Calculated properties

Within optB88-vdW//rev-vdW-DF2, the reaction PhEt* → cyclo[C(CHCH3)CHCHCHCHCH]* + H* on Ru(0001) (PhEt: ethylbenzene) (remark: the same calculation in rev-vdW-DF2 missed its lab check) is found to have an activation barrier from the adsorbed reactant of 0.24 eV and an energy of the transition state relative to the gas-phase reactant of -2.14 eV.
Within RPBE//rev-vdW-DF2, *CH$_4$ → *CH$_3$ + *H over Mo(110) is found to have an activation barrier from the adsorbed reactant of 1.06 eV and an energy of the transition state relative to the gas-phase reactant of 1.14 eV.